{"compound": "O vacancy with added S near the amorphous Al2O3/amorphous InGaZnO4 interface", "system": "z = 2.0 Å into amorphous Al2O3, with z = 0 at interface 1", "method": "r²SCAN", "remark": "one site in one model; a lower structure may be missing; not checked against measurements", "passivation reaction energy (negative if exothermic) exchanging atoms with orthorhombic S8 (Fermi level at mid-gap of amorphous InGaZnO4) [eV]": 0.24, "H2S passivation energy with H2 as by-product, negative when exothermic, Fermi level mid-gap in amorphous InGaZnO4 [eV]": 0.52}